Computed values

With r²SCAN+rVV10, we obtain for a 2D form of 3R-NbS2 (2 layers) a DOS within ~0.2 eV of E_F of 0.906 states/eV per atom.
With DFT-r2SCAN, we obtain for Ta_Re in cubic O3Re (25% Ta) a unit cell dimension a of 3.798 angstrom and a doped-site bond distance d_avg, averaged over the 6 nearest neighbours of 1.951 angstrom.
Calculations on a (10-10) slab of Ge3Si (P63mc) (13.7 Å film, hydrogen-capped) with DFT (LDA) yield a valence band maximum below the vacuum level of 4.4 eV.
Calculations on neutral As_i in ZB AsIn (32-atom cell, As-rich) with DFT-PBEsol yield a formation energy of 2.6 eV.